DFT results

Formula & Symmetry & Case & Theory & Remark & Result \\
\hline
Mn(SCN)2 & C2/m & - & r²SCAN+rVV10 & - & magnetic moment 0.0 μB per atom \\
CuO14S2Sm2Te2 & P-1 & - & r²SCAN and HSE06 & - & highest polar longitudinal frequency 1251 cm-1 \\
As3Cd2Ge2P & C2 & - & r²SCAN+rVV10 and r²SCAN & signs depend on the cell's orientation & piezoelectric stress coefficient (e34) -0.01 C/m²; piezoelectric stress coefficient (e36) -0.11 C/m² \\
BiTeSe & C2/m & electrons & r²SCAN with spin–orbit coupling & The undoped crystal's own electrons and holes change the coefficient by 10 μV/K or more up to 10¹⁸ per cm³ at 300 K, up to 10¹⁹ at 600 K and up to 10²⁰ at 900 K, and the second set's often at heavier doping and lower temperature too. Those values hang on the gap, and on giving electrons and holes the same relaxation time. r2SCAN usually makes a gap too narrow. HSE06 gives these bands a gap of 0.33 eV & highest power factor over relaxation time (300 K) 19 ×10¹⁰ W/(m K² s); highest power factor over relaxation time (600 K) 46 ×10¹⁰ W/(m K² s); highest power factor over relaxation time (900 K) 77 ×10¹⁰ W/(m K² s) \\